First-principles data

At the r2SCAN+rVV10 level, anatase-phase TiO2 in which 2 La and 1 W replace Ti atoms in a cell of 16 formula units (most stable arrangement identified, P1 cell fully relaxed at 0 GPa) (remark: not checked against measurements) shows an effective coordination number (ECN) of tungsten of 5.6, a maximum W displacement from the ideal position of 0.42 angstrom, a mean lanthanum–ligand distance of 2.331 angstrom, a shortest bond distance involving lanthanum of 2.218 angstrom, an effective coordination number (ECN) of lanthanum of 5.6 and a maximum La displacement from the ideal position of 0.19 angstrom.